Simulation summary

formula; method; remark; result
FeRh (100) on a CoF2 (110) substrate; r²SCAN+rVV10; this method failed a lab check: work of separation; work of separation (WoS) 1.63 J m⁻²
rhombohedral MoS2 (0001) on a SrTiO3 (100) substrate; r²SCAN+rVV10; -; "work of separation (WoS) 0.51 J m⁻²; shortest interfacial contact distance 2.85 Å; interfacial dipole energy -0.16 eV"
Fm-3m Pd(111) on Pnma GeS(100); r²SCAN+rVV10; this method failed a lab check: work of separation; work of separation (WoS) 1.78 J m⁻²
single-layer WSe2 in contact with Ir (111); r²SCAN+rVV10 with HSE06 band edges; this method failed a lab check: a barrier's change between two contacts, against spectra; "Schottky barrier Φ_n 0.985 eV; Schottky barrier Φ_p 0.764 eV"
RhSi–Si (110) interface, with Te segregation; r²SCAN with HSE06 band edges; this method failed its lab check; "Schottky barrier Φ_n 0.35 eV; Schottky barrier Φ_p 0.76 eV"
Ta2Ni (211) on an ε-GaSe (0001) substrate; r²SCAN+rVV10; this method failed a lab check: work of separation; work of separation (WoS) 1.69 J m⁻²
Zn0.5Cd0.5S0.375Se0.625–Al0.875Ga0.125As0.25Sb0.75 heterointerface, coherently strained to (110)-oriented InP; HSE06 + SOC; -; "VBO (Zn0.5Cd0.5S0.375Se0.625 − Al0.875Ga0.125As0.25Sb0.75) -1.519 eV; calculated band gap of Zn0.5Cd0.5S0.375Se0.625 1.841 eV; calculated band gap of Al0.875Ga0.125As0.25Sb0.75 1.028 eV"
interface between Ni (001) and HfSi2 (111) (C49 type); r²SCAN+rVV10; -; interfacial distance 1.32 Å
TiB on Si(001); r²SCAN with HSE06 band edges; this method failed its lab check; "Schottky barrier Φ_n 0.34 eV; Schottky barrier Φ_p 0.77 eV"
crystalline Zr3AlN4–Al2O3 interface, with 2 interfacial O atoms per nm²; r²SCAN with HSE06 band edges; "a learned potential made the glass; doubtful"; Schottky barrier Φ_p 4.954 eV
SrAl4O7 (100) on top of NbBO4 (110); r²SCAN+rVV10 with HSE06 band edges; -; "VBO (SrAl4O7 − NbBO4) 1.25 eV; CBO (SrAl4O7 − NbBO4) 2.54 eV"
Si0.78125Ge0.21875/Si on Si(110); HSE06 + SOC; -; "CBO (Si − Si0.78125Ge0.21875) -0.056 eV; VBO (Si0.78125Ge0.21875 − Si) 0.240 eV; calculated band gap of Si0.78125Ge0.21875 0.938 eV; calculated band gap of Si 1.123 eV"
R32 Ni3Se2(10-11) on F-43m ZnS(110); r²SCAN+rVV10; this method failed a lab check: work of separation; work of separation (WoS) 0.36 J m⁻²
C2/m Al2O3(100) on I41/a BaMoO4(001); r²SCAN+rVV10; -; "work of separation (WoS) 0.86 J m⁻²; shortest interfacial contact distance 2.02 Å; interfacial dipole energy 0.78 eV"
TaNi2Ga–4H-SiC (000-1) interface; r²SCAN with HSE06 band edges; this method failed its lab check; "Schottky barrier Φ_n 1.24 eV; Schottky barrier Φ_p 1.90 eV"
hexagonal CdSe (10-10) on top of rhombohedral Al2O3 (0001); r²SCAN+rVV10 with HSE06 band edges; -; "VBO (CdSe − Al2O3) 3.19 eV; CBO (CdSe − Al2O3) -3.54 eV"